Calculated properties

Compound & Case & Method & Remark & Result \\
\hline
amorphous Zn2SiO4 & reaction Zn-O + H2 → Zn-H + H-O of one molecule with one Zn-O bond, at one 1.87 Å bond picked as typical, with the attacked Zn bonded to 4 O, and the leaving O to 1 Si and 2 Zn at angles of 111° and 127° to the bond & rev-vdW-DF2 on r2SCAN+rVV10 geometries & the same calculation in r2SCAN+rVV10 missed its lab check on reaction energies; a learned potential made the glass; the search is unsure in glasses with a metal; reducing the cations instead may be far more favourable & energy of the product minus that of the free molecule plus the empty glass 1.54 eV \\
amorphous mixed oxide of indium, gallium and zinc in the atomic proportions 1:1:2 & O atom (bonded to 2 In and 2 Zn at 1.99 to 2.32 Å), no defects, quench #7 & r2SCAN & such values missed their lab check; a learned potential made the glass & ¹⁷O QCC (C_Q) 1.77 MHz; EFG asymmetry parameter η 0.21 \\
aqueous cleavage of the Si-Si bond of SiH$_{3}$-SiH$_{3}$ (a cluster model of silicon) by water & model with 4 extra explicit waters, reacting associatively in pure water & B3LYP-D4/C-PCM & this method missed its lab check & G(top) − G(bottom) at 25 °C for the two points that set the ωB97M-V barrier 144.8 kJ mol⁻¹ \\
the reaction CH2NH2* → CH2* + NH2* on Sc/Si-terminated ScSi(010) (axes c < a < b) & - & harmonic transition-state theory on optB88-vdW//rev-vdW-DF2 & the same calculation in rev-vdW-DF2 missed its lab check on barriers & log10 of the forward rate coefficient in s⁻¹ at 200 °C 2.5; log10 of the forward rate coefficient in s⁻¹ at 300 °C 4.5; log10 of the forward rate coefficient in s⁻¹ at 400 °C 5.9; base-10 logarithm of the per-site reverse rate constant in s⁻¹ at 300 °C and unit coverages -2.1 \\